Simulation summary

Formula, System, Method, Remark, Potential energy (relative to the slab at rest and the projectile far away) [eV]
graphite (0001), "one impact of a neutral 5 eV Ar atom, incident at 45° from the normal, on a line that passes 2.00 Å from C at the top and 1.01 Å from C at the top, slab at 0 K, at the moment of the greatest force on the projectile", PBEsol on r2SCAN geometries, "not checked against measurements; one trajectory, not a mean", 1.74